Simulation summary

| Compound | Space group | System | Theory | Remark | Result | measured |
|---|---|---|---|---|---|---|
| HfO<sub>8</sub>Si<sub>2</sub>Zr | I-4m2, #119 | - | DFT (PBE) | - | m<sub>h</sub>* (harmonic average over directions) 2.485 m_e | - |
| AlN<sub>2</sub>Y | P4/mmm, #123 | - | DFT (PBEsol) | - | m<sub>h</sub>* (harmonic average over directions) 0.221 m_e; shear modulus (VRH average) 139.5 GPa; VRH-averaged elastic modulus E 335.0 GPa; elastic stiffness c11 376.4 GPa; elastic stiffness c12 76.63 GPa | - |
| alpha-GeTe | R3m, #160 | +1.6% biaxial strain in the (11-20) plane, other dimensions held | WC | - | m<sub>h</sub>* (harmonic average over directions) 0.155 m_e | GeTe (R3m): hole mass 0.3 m_e (2e+20 carriers per cm³, density-of-states) |
| O<sub>6</sub>Ti<sub>2</sub>Zr | C2, #5 | +1.5% biaxial strain in the (100) plane, other dimensions held | DFT (PBEsol) | doubtful | m<sub>h</sub>* (harmonic average over directions) 1.753 m_e | - |
| CuHfLi<sub>2</sub>NaSe<sub>4</sub> | P-42m, #111 | - | DFT (PBE) | doubtful | m<sub>h</sub>* (harmonic average over directions) 1.837 m_e | - |
| KAuS | Cmcm | -2.4% uniaxial strain along [001] | LDA (VWN) | - | m<sub>h</sub>* (harmonic average over directions) 0.807 m_e | - |
| Al<sub>2</sub>AsGa<sub>6</sub>P<sub>7</sub> | P3m1, #156 | +2.25% biaxial strain in the (0001) plane, other dimensions held | WC | - | m<sub>h</sub>* (harmonic average over directions) 0.279 m_e | - |
| Al<sub>3</sub>BN<sub>4</sub> | P3m1, #156 | - | DFT (PBE) | - | m<sub>h</sub>* (harmonic average over directions) 0.761 m_e | - |
| YScInN3 | P3m1 | - | DFT (PBEsol) | doubtful | m<sub>h</sub>* (harmonic average over directions) 0.415 m_e | - |
| GeO<sub>6</sub>Si<sub>2</sub> | C222, #21 | at 10 GPa | GLLB-SC | doubtful | m<sub>h</sub>* (harmonic average over directions) 3.017 m_e | - |
| O<sub>6</sub>PbSrTiZr | Pmm2, #25 | +3% uniaxial strain along [001] | SCAN | - | m<sub>h</sub>* (harmonic average over directions) 0.575 m_e | - |
| In2GaAlO6 | P-6m2 | +2% biaxial strain in the (11-20) plane, other dimensions held | DFT (PBEsol) | doubtful | m<sub>h</sub>* (harmonic average over directions) 1.840 m_e | - |
| Li<sub>2</sub>NbO<sub>6</sub>Ta | R3, #146 | at 6 GPa | DFT (PBE) | - | m<sub>h</sub>* (harmonic average over directions) 1.923 m_e | - |
| Ga<sub>2</sub>InO<sub>6</sub>Sc | R3, #146 | -1.5% biaxial strain in the (0001) plane | DFT (PBE) | doubtful | m<sub>h</sub>* (harmonic average over directions) 1.931 m_e | - |
| Ca3NAs | Pnma | - | DFT (PBEsol) | - | m<sub>h</sub>* (harmonic average over directions) 0.246 m_e | - |
| CdS<sub>4</sub>Zn<sub>3</sub> | R3m, #160 | - | DFT (PBE) | - | m<sub>h</sub>* (harmonic average over directions) 0.446 m_e | - |